Q: What does r2SCAN give for an interstitial Ge in OSG (SiCOH) (a quarter of bridging linkages CH2) (in the +2 charge state, mean over the most stable site of each cell) (remark: this method missed its lab check; the glass is a bond-switching model)?
A: The dNN of Ge is 2.02 Å.

Task: estimate the r2SCAN result for Ge on Si's site at the C core of the Frank partial of vacancy type in hexagonal SiC [P63mc] (4H polytype, b = 1/4[0001], ξ along ⟨11-20⟩, faulted (0001) plane, lowest-energy core among those searched, 12.3 Å line length per defect).
Answer: shortest interatomic distance to Ge at the core in charge state 0 1.95 Å, Loewdin partial charge of the germanium atom at the dislocation core, for overall defect charge 0 0.56 e, distance from the dislocation core center to the most stable site, q = 0 2.7 Å and ΔV/V (Voronoi) of its most favorable site in the clean core (q = 0) 10.4 %

Q: What does r2SCAN give for Ge on As's site at the B core of the 30° Shockley partial in cubic BAs [F-43m] (Burgers vector 1/6⟨112⟩, line along ⟨110⟩, glide plane (111), core structure: glide set, with its core atoms paired along the line, one defect per 13.5 Å of line)?
A: The d_min(Ge–X) in bulk, X = any neighboring atom, charge state -1 is 2.07 Å and the Löwdin atomic charge on Ge in the bulk (q = -1) is 0.41 e.

Task: estimate the r2SCAN result for Ge_i in amorphous La2O3 (in the +3 charge state, mean over the most stable site of each cell) (remark: this method missed its lab check; a learned potential made the glass; an electronic state is unsure).
Answer: dNN of Ge 1.77 Å